DFT results

crystal; space group; functional; remark; total-energy difference E − E_Pa-3 [meV atom⁻¹]
SiO2; I4_1/amd; GGA-PBEsol; -; -283.8
CO2; Fm-3m; HSE; doubtful: it includes the strain energy of another functional's geometry; 4180